When the aqueous cleavage of the Si-Ge bond of SiH2F-GeH3 (a cluster model of SiGe) by HF2⁻ (3 further explicit waters, etchant at 1 mol/L, associative path) is calculated with DLPNO-CCSD(T)/CBS//B3LYP-D4 plus ωB97M-V/SMD solvation (remark: this method missed its lab check; no saddle was found, so a constrained structure stands in for it), the Gibbs energy of the first transition state relative to the separated reactants (Si-F forms, 25 °C) is 30.4 kJ/mol.

We ran HSE06-D3(BJ)//r2SCAN+rVV10 on the etch step (*NH)2(*O)Si(OH) + H2O(g) → (*NH)(*O)Si(OH)2 + *NH2 (H2O breaking the Si-N back bond) on NH$_2$/OH/NH-terminated a-Si$_2$N$_2$O (1.7, 3.4 and 3.4 groups/nm², respectively) (1.18 nm² slab cell, reaction at the Si with starting bonds of 1.62 and 1.66 Å to O and 1.70 and 1.73 Å to N, of which the 1.73 Å one is cleaved) (remark: not checked against measurements; its edge-sharing tetrahedra may be unusually reactive; one patch of a glass that a learned potential made; one site of one small amorphous model; the surface is metastable, as it has a lower form) and found that its reaction energy (from the separated reactants to the product) is -0.80 eV.